Computed values

Q: What does ωB97X-D3(BJ) give for the gas-phase oxidative addition RhCp + PH3 → RhH(PH2)Cp?
A: The entropy of reaction at 298 K and 1 bar is -148.5 J/(mol K) and the zero-point vibrational energy contribution to the heat of reaction is 8.9 kJ/mol.

Task: estimate the ωB97X-D3(BJ) result for the gas-phase conversion of WO2Cl2 to WO2(CH3S)Cl via protonolysis by CH3SH with release of HCl.
Answer: entropy of reaction at 298 K and 1 bar -9.5 J/(mol K) and zero-point vibrational energy contribution to the heat of reaction -4.1 kJ/mol

Task: estimate the ωB97X-D3(BJ) result for the abstraction Ti(CH3)Cl3(g) + NH2(g) → Ti(CH2)Cl3(g) + NH3(g).
Answer: entropy of reaction at 298 K and 1 bar 24.5 J/(mol K) and zero-point vibrational energy contribution to the heat of reaction 5.7 kJ/mol

Q: What does ωB97X-D3(BJ) give for the gas-phase protolysis SiHCl3 + CH3C(O)OH → SiCl3OC(CH3)(O) + H2?
A: The entropy of reaction at 298 K and 1 bar is -50.4 J/(mol K) and the zero-point vibrational energy contribution to the heat of reaction is -21.3 kJ/mol.

Q: What does ωB97X-D3(BJ) give for the gas-phase ligand exchange Mo((CH3)3CN)2Cl2 + SiH3N(CH3)2 → Mo((CH3)3CN)2(N(CH3)2)Cl + SiH3Cl?
A: The entropy of reaction at 298 K and 1 bar is -13.7 J/(mol K) and the zero-point vibrational energy contribution to the heat of reaction is -1.1 kJ/mol.

Q: What does ωB97X-D3(BJ) give for the gas-phase conversion of Al(CH3)F2 to AlF3 via protonolysis by HF with release of CH4?
A: The entropy of reaction at 298 K and 1 bar is -19.3 J/(mol K) and the zero-point vibrational energy contribution to the heat of reaction is 6.0 kJ/mol.

Q: What does ωB97X-D3(BJ) give for the gas-phase protolysis RuHF4 + H2 → RuH2F3 + HF (remark: a species has a lower, rearranged form; a species is a high-lying doublet, not what would really form)?
A: The entropy of reaction at 298 K and 1 bar is 32.1 J/(mol K) and the zero-point vibrational energy contribution to the heat of reaction is 13.9 kJ/mol.

Task: estimate the ωB97X-D3(BJ) result for the oxidative addition [Ir(Me-amd)(CO)2] + CH4 → [IrH(Me-amd)(CH3)(CO)2] in the gas phase (Me-amd: N,N'-dimethylacetamidinate).
Answer: entropy of reaction at 298 K and 1 bar -141.5 J/(mol K) and zero-point vibrational energy contribution to the heat of reaction 3.4 kJ/mol

Task: estimate the ωB97X-D3(BJ) result for the gas-phase abstraction Ti(CH3CH(CH3)O)4 + CH3 → Ti(CH3CH(CH3)O)3(CH3C(CH3)O) + CH4.
Answer: entropy of reaction at 298 K and 1 bar 0.9 J/(mol K) and zero-point vibrational energy contribution to the heat of reaction 3.4 kJ/mol

Q: What does ωB97X-D3(BJ) give for the gas-phase ligand exchange Rh(hfac)(CO)2 + SiH3N(CH3)2 → Rh(N(CH3)2)(CO)2 + SiH3OC(CF3)(CHC(CF3)(O)) (hfac: hexafluoroacetylacetonate)?
A: The entropy of reaction at 298 K and 1 bar is 25.8 J/(mol K) and the zero-point vibrational energy contribution to the heat of reaction is -1.5 kJ/mol.

Q: What does ωB97X-D3(BJ) give for the gas-phase reaction Ru(C2H5)Cp(CO)2 + Si(NH2)(OSiH3)3 → Ru(NH2)Cp(CO)2 + Si(OSiH3)3(CH2CH3) (second reactant: a molecular model of an amino group on oxide; surface modeled: silicon oxynitride)?
A: The entropy of reaction at 298 K and 1 bar is 7.1 J/(mol K) and the zero-point vibrational energy contribution to the heat of reaction is -0.5 kJ/mol.

Q: What does ωB97X-D3(BJ) give for the gas-phase reaction between CrO2Cl2 and NH3 yielding the addition product CrO(NH2)(OH)Cl2 (remark: spin-contaminated; hybrids probably favor this open-shell state too much)?
A: The entropy of reaction at 298 K and 1 bar is -129.0 J/(mol K) and the zero-point vibrational energy contribution to the heat of reaction is 0.8 kJ/mol.

Task: estimate the ωB97X-D3(BJ) result for the gas-phase conversion of ScBr3 to Sc(CH3O)Br2 via protonolysis by CH3OH with release of HBr.
Answer: entropy of reaction at 298 K and 1 bar -2.3 J/(mol K)

Task: estimate the ωB97X-D3(BJ) result for the gas-phase protolysis Ir(EtCp)(CO)2 + N2H4 → Ir(NH2NH)(CO)2 + EtCpH (EtCpH: 1-ethylcyclopentadiene).
Answer: entropy of reaction at 298 K and 1 bar 16.6 J/(mol K) and zero-point vibrational energy contribution to the heat of reaction -1.1 kJ/mol

Task: estimate the ωB97X-D3(BJ) result for the gas-phase reaction Hf(CH3O)3Cp + HOSiH2OSiH2OH → Hf(OSiH2OSiH2OH)(CH3O)3 + CpH (second reactant: a molecular model of a pair of neighbouring silanols; surface modeled: silica) (remark: the new group bends back onto the metal, which a surface may not allow).
Answer: entropy of reaction at 298 K and 1 bar -28.2 J/(mol K)

Task: estimate the ωB97X-D3(BJ) result for the gas-phase ligand exchange BH2Br + SiH4 → BH3 + SiH3Br.
Answer: entropy of reaction at 298 K and 1 bar 0.2 J/(mol K) and zero-point vibrational energy contribution to the heat of reaction 0.3 kJ/mol